Calculated properties

- strontium lanthanum gold germanide (SrLaAuGe) (space group F-43m), N_i⁰, 32-site supercell, all Δμ = 0 relative to the elemental phases: DFT-r2SCAN defect formation energy -0.5 eV